Calculated properties

r2SCAN-D4//ωB97X-D3(BJ) gives the exchange reaction SiBr4(g) + Al(C2H5)3(g) → SiBr3CH2CH3(g) + Al(C2H5)2Br(g) (remark: not checked against measurements) a reaction enthalpy at 298 K of -124.8 kJ/mol.
ωB97M-V//ωB97X-D3(BJ) gives the gas-phase reaction Mo(CO)5 + HOSiH2OSiH2OH → MoH(OSiH2OSiH2OH)(CO)5 (second reactant: a molecular model of a pair of neighbouring silanols; surface modeled: silica) (remark: not checked against measurements; the path may end in a higher isomer of the product) a reaction enthalpy at 298 K of -30.4 kJ/mol, a Gibbs energy of reaction at 100 °C and 1 bar of 37.4 kJ/mol, a Gibbs energy of reaction at 200 °C and 1 bar of 56.3 kJ/mol, a Gibbs energy of reaction at 300 °C and 1 bar of 75.0 kJ/mol and a Gibbs energy of reaction at 400 °C and 1 bar of 93.6 kJ/mol.
CCSD(T)//PBE0-D3(BJ) gives the gas-phase reaction RuI3 + NH3 → RuI2(NH2) + HI (remark: not checked against measurements; the program warned about an electronic state) a reaction enthalpy at 298 K of 81.2 kJ/mol.
CCSD(T)//ωB97X-D3(BJ) gives H + Ti(CH3)Cl3 → H2 + Ti(CH2)Cl3 (abstraction, gas phase) (remark: the same calculation in ωB97M-V missed its lab check on transition metals' reaction enthalpies) a reaction enthalpy at 298 K of -19.6 kJ/mol.